Calculated properties

CaZnSeTe in R3m; PBEsol; static relative permittivity: 9.1
ordered Hf0.25Zr0.75Se2 in C222, No. 21; mBJ; calculated smallest direct gap: 0.371 eV
ZrTaN2 in P-3m1, No. 164; PBE; calculated E_gap: 0.00 eV
ZnMn2Te4 in Fd-3m, No. 227; rev-vdW-DF2; electronic DOS in a window of about ±0.4 eV centered on the Fermi energy: 0.540 states/eV per atom; near-E_F spin polarization: 27.64 %; maximum local spin moment: 3.715 Bohr magnetons